Task: estimate the ωB97M-V//ωB97X-D3(BJ) result for dissociative ionization of gas-phase XeF3 by electron impact to give XeF2⁺ + F + 2e⁻ (remark: not checked against measurements).
Answer: minimum energy thermochemically required for the reaction at 0 K 12.48 eV

Q: What does B2GP-PLYP-D3(BJ)//ωB97X-D3(BJ) give for the O-loss channel forming NiO⁻ in DEA to gaseous NiO2 (remark: not checked against measurements; a ground state's spin is unsure)?
A: The minimum energy thermochemically required for the reaction at 0 K is 1.25 eV.

Task: estimate the r²SCAN-D4//ωB97X-D3(BJ) result for the gas-phase dissociative ionization e⁻ + SnMe3(dmae) → SnMe2(dmae)⁺ + CH3 + 2 e⁻ (dmae: 2-dimethylaminoethoxo) (remark: not checked against measurements).
Answer: minimum energy thermochemically required for the reaction at 0 K 7.54 eV

Q: What does CCSD(T)//ωB97X-D3(BJ) give for the gas-phase dissociative ionization e⁻ + CF3C≡CF → CF3CC + F⁺ + 2 e⁻ (parent molecule: tetrafluoropropyne)?
A: The minimum energy thermochemically required for the reaction at 0 K is 22.92 eV.

Q: What does ωB97M-V//ωB97X-D3(BJ) give for the gas-phase dissociative electron attachment e⁻ + Al(NMe3) → Al⁻ + NMe3 (remark: not checked against measurements)?
A: The minimum energy thermochemically required for the reaction at 0 K is 0.24 eV.

Task: estimate the B2GP-PLYP-D3(BJ)//ωB97X-D3(BJ) result for the reaction FeBr(CO)3(g) + e⁻ → FeBr(CO)2(g) + CO⁺(g) + 2e⁻ (remark: not checked against measurements; a ground state's spin is unsure; spin-contaminated).
Answer: minimum energy thermochemically required for the reaction at 0 K 15.50 eV

Task: estimate the ωB97M-V//ωB97X-D3(BJ) result for the H-loss channel forming TiH3⁻ in DEA to gaseous TiH4 (remark: not checked against measurements).
Answer: minimum energy thermochemically required for the reaction at 0 K 1.05 eV

Q: What does r²SCAN-D4//ωB97X-D3(BJ) give for O2CH⁻ formation from Ru(O2CH)3 by gas-phase DEA with loss of neutral Ru(O2CH)2 (remark: not checked against measurements)?
A: The minimum energy thermochemically required for the reaction at 0 K is 0.11 eV.